Crystal	Symmetry	Functional	Result
Al5Co6Ge	Cmmm	r2SCAN	Ge 4p orbital occupancy per atom 2.9; DOS-weighted average of E − EF over occupied Ge 4p states -5.13 eV
CoMgY2	P4/mmm	r2SCAN	Y 4d orbital occupancy per atom 2.4; DOS-weighted average of E − EF over occupied Y 4d states -1.57 eV; Co 3d orbital occupancy per atom 7.8; DOS-weighted average of E − EF over occupied Co 3d states -2.02 eV
In8PtY2	P4/mmm	r2SCAN	Y 4d orbital occupancy per atom 2.4; DOS-weighted average of E − EF over occupied Y 4d states -2.41 eV; Pt 5d orbital occupancy per atom 9.0; DOS-weighted average of E − EF over occupied Pt 5d states -3.94 eV; In 5s orbital occupancy per atom 1.1; DOS-weighted average of E − EF over occupied In 5s states -5.82 eV
BiGaSe3	Ama2	r2SCAN+rVV10	Se 4p orbital occupancy per atom 4.5; occupied Se 4p band centre relative to the VBM -2.19 eV
CoLa3Sr	Cmmm	r2SCAN	La 5d orbital occupancy per atom 2.3; DOS-weighted average of E − EF over occupied La 5d states -1.35 eV; La 4f orbital occupancy per atom 0.1; DOS-weighted average of E − EF over occupied La 4f states -1.29 eV; Co 3d orbital occupancy per atom 7.9; DOS-weighted average of E − EF over occupied Co 3d states -1.90 eV
Ta7Ir6B8	P6/m	r2SCAN	Ta 5d orbital occupancy per atom 3.9; DOS-weighted average of E − EF over occupied Ta 5d states -4.00 eV; Ir 5d orbital occupancy per atom 7.8; DOS-weighted average of E − EF over occupied Ir 5d states -4.18 eV; B 2p orbital occupancy per atom 2.6; DOS-weighted average of E − EF over occupied B 2p states -5.51 eV
Ca3In3Mg2	Immm	r2SCAN	In 5s orbital occupancy per atom 1.6; DOS-weighted average of E − EF over occupied In 5s states -5.31 eV; In 5p orbital occupancy per atom 3.2; DOS-weighted average of E − EF over occupied In 5p states -1.72 eV
FeGa2Ir4Ni	P4/mmm	r2SCAN	Fe 3d orbital occupancy per atom 6.4; DOS-weighted average of E − EF over occupied Fe 3d states -4.30 eV; Ni 3d orbital occupancy per atom 8.6; DOS-weighted average of E − EF over occupied Ni 3d states -2.57 eV; Ir 5d orbital occupancy per atom 8.1; DOS-weighted average of E − EF over occupied Ir 5d states -3.43 eV
gamma-CK2O3	-	r2SCAN	K 3p orbital occupancy per atom 6.0; occupied K 3p band centre relative to the VBM -12.27 eV; C 2p orbital occupancy per atom 1.4; occupied C 2p band centre relative to the VBM -5.71 eV; O 2p orbital occupancy per atom 4.8; occupied O 2p band centre relative to the VBM -2.81 eV
Rh5SiV2	Pbam	r2SCAN	V 3d orbital occupancy per atom 3.7; DOS-weighted average of E − EF over occupied V 3d states -2.58 eV; Rh 4d orbital occupancy per atom 8.3; DOS-weighted average of E − EF over occupied Rh 4d states -3.29 eV; Si 3p orbital occupancy per atom 2.8; DOS-weighted average of E − EF over occupied Si 3p states -4.79 eV
As2O4Pb	P21/c	r2SCAN	Pb 6s orbital occupancy per atom 1.8; occupied Pb 6s band centre relative to the VBM -5.68 eV; Pb 6p orbital occupancy per atom 1.0; occupied Pb 6p band centre relative to the VBM -3.05 eV; As 4s orbital occupancy per atom 1.3; occupied As 4s band centre relative to the VBM -7.26 eV
CuScZr4	P4/mmm	r2SCAN	Sc 3d orbital occupancy per atom 1.8; DOS-weighted average of E − EF over occupied Sc 3d states -1.07 eV; Zr 4d orbital occupancy per atom 3.2; DOS-weighted average of E − EF over occupied Zr 4d states -1.50 eV; Cu 3d orbital occupancy per atom 9.7; DOS-weighted average of E − EF over occupied Cu 3d states -3.52 eV
PdSn2Ti8	C2/m	r2SCAN	Sn 5p orbital occupancy per atom 3.3; DOS-weighted average of E − EF over occupied Sn 5p states -3.13 eV
CoRhSn4	I4/mcm	r2SCAN	Sn 5p orbital occupancy per atom 2.6; DOS-weighted average of E − EF over occupied Sn 5p states -3.97 eV
Br6CsInK2	R3	r2SCAN+rVV10	In 5p orbital occupancy per atom 1.5; Br 4p orbital occupancy per atom 5.6; occupied Br 4p band centre relative to the VBM -0.80 eV
Li4N3P	Cc	r2SCAN	P 3p orbital occupancy per atom 1.6; occupied P 3p band centre relative to the VBM -4.59 eV; N 2p orbital occupancy per atom 4.6; occupied N 2p band centre relative to the VBM -2.49 eV
Al12Mg3Zn	P4/mmm	r2SCAN	Zn 3d orbital occupancy per atom 9.9; DOS-weighted average of E − EF over occupied Zn 3d states -7.90 eV; Al 3p orbital occupancy per atom 2.3; DOS-weighted average of E − EF over occupied Al 3p states -4.00 eV
La2PdSr	Cmcm	r2SCAN	La 5d orbital occupancy per atom 2.3; DOS-weighted average of E − EF over occupied La 5d states -1.20 eV; La 4f orbital occupancy per atom 0.1; DOS-weighted average of E − EF over occupied La 4f states -1.63 eV; Pd 4d orbital occupancy per atom 9.3; DOS-weighted average of E − EF over occupied Pd 4d states -3.33 eV
Ag2Al2CaMg	P-3m1	r2SCAN	Ag 4d orbital occupancy per atom 9.8; DOS-weighted average of E − EF over occupied Ag 4d states -5.67 eV; Al 3p orbital occupancy per atom 3.0; DOS-weighted average of E − EF over occupied Al 3p states -2.46 eV
AgPd4Sn3Sr2	P-4m2	r2SCAN	Sn 5p orbital occupancy per atom 3.0; DOS-weighted average of E − EF over occupied Sn 5p states -2.68 eV
GaMgZn3	P21/m	r2SCAN	Zn 3d orbital occupancy per atom 10; DOS-weighted average of E − EF over occupied Zn 3d states -7.91 eV; Ga 4s orbital occupancy per atom 1.6; DOS-weighted average of E − EF over occupied Ga 4s states -6.47 eV; Ga 4p orbital occupancy per atom 3.3; DOS-weighted average of E − EF over occupied Ga 4p states -3.31 eV
BiLa4SbTe2	P2/m	r2SCAN+rVV10	La 5d orbital occupancy per atom 2.1; La 4f orbital occupancy per atom 0.2; DOS-weighted average of E − EF over occupied La 4f states -1.96 eV; Bi 6s orbital occupancy per atom 1.5; DOS-weighted average of E − EF over occupied Bi 6s states -10.89 eV; Bi 6p orbital occupancy per atom 3.7
GaOSr3	Pm-3m	r2SCAN+rVV10	Ga 4s orbital occupancy per atom 1.6; DOS-weighted average of E − EF over occupied Ga 4s states -5.40 eV; Ga 4p orbital occupancy per atom 3.5; DOS-weighted average of E − EF over occupied Ga 4p states -0.76 eV; O 2p orbital occupancy per atom 5.4; DOS-weighted average of E − EF over occupied O 2p states -4.24 eV
La5RhZn2	Pbam	r2SCAN	La 5d orbital occupancy per atom 2.4; DOS-weighted average of E − EF over occupied La 5d states -1.39 eV; La 4f orbital occupancy per atom 0.2; DOS-weighted average of E − EF over occupied La 4f states -1.35 eV; Rh 4d orbital occupancy per atom 8.2; DOS-weighted average of E − EF over occupied Rh 4d states -2.90 eV
LaRh3Ga2	P6/mmm	r2SCAN	La 5d orbital occupancy per atom 2.0; DOS-weighted average of E − EF over occupied La 5d states -2.60 eV; La 4f orbital occupancy per atom 0.2; DOS-weighted average of E − EF over occupied La 4f states -1.78 eV; Rh 4d orbital occupancy per atom 8.4; DOS-weighted average of E − EF over occupied Rh 4d states -2.33 eV
HfMnNi6	P63/mmc	r2SCAN	Hf 5d orbital occupancy per atom 3.4; DOS-weighted average of E − EF over occupied Hf 5d states -3.19 eV; Mn 3d orbital occupancy per atom 5.6; DOS-weighted average of E − EF over occupied Mn 3d states -2.77 eV; Ni 3d orbital occupancy per atom 8.8; DOS-weighted average of E − EF over occupied Ni 3d states -2.05 eV
MnO6ReSr2	P21/c	r2SCAN+U	Mn 3d orbital occupancy per atom 5.2; DOS-weighted average of E − EF over occupied Mn 3d states -3.29 eV; Re 5d orbital occupancy per atom 4.1; DOS-weighted average of E − EF over occupied Re 5d states -6.25 eV; O 2p orbital occupancy per atom 5.1; DOS-weighted average of E − EF over occupied O 2p states -4.61 eV
C3Cr2Tm2	C2/m	r2SCAN	Tm 5d orbital occupancy per atom 2.0; Cr 3d orbital occupancy per atom 5.0; DOS-weighted average of E − EF over occupied Cr 3d states -2.80 eV; C 2p orbital occupancy per atom 3.2; DOS-weighted average of E − EF over occupied C 2p states -3.67 eV
CoH4Y	Cmcm	r2SCAN	Y 4d orbital occupancy per atom 2.0; occupied Y 4d band centre relative to the VBM -5.10 eV; Co 3d orbital occupancy per atom 7.9; occupied Co 3d band centre relative to the VBM -2.82 eV; H 1s orbital occupancy per atom 1.2; occupied H 1s band centre relative to the VBM -6.56 eV
Ba2O8SrV2	R-3m	r2SCAN	Ba 5p orbital occupancy per atom 5.9; occupied Ba 5p band centre relative to the VBM -10.06 eV; V 3d orbital occupancy per atom 3.0; occupied V 3d band centre relative to the VBM -2.61 eV; O 2p orbital occupancy per atom 5.0; occupied O 2p band centre relative to the VBM -1.56 eV
Sb(SO4)F3	P212121	r2SCAN+rVV10	Sb 5s orbital occupancy per atom 0.7; occupied Sb 5s band centre relative to the VBM -8.71 eV; Sb 5p orbital occupancy per atom 1.0; occupied Sb 5p band centre relative to the VBM -5.58 eV; S 3p orbital occupancy per atom 1.3; occupied S 3p band centre relative to the VBM -6.01 eV
Cl2F3Os	P-1	r2SCAN+rVV10	Os 5d orbital occupancy per atom 5.4; occupied Os 5d band centre relative to the VBM -4.10 eV; Cl 3p orbital occupancy per atom 5.2; occupied Cl 3p band centre relative to the VBM -2.44 eV; F 2p orbital occupancy per atom 5.5; occupied F 2p band centre relative to the VBM -4.51 eV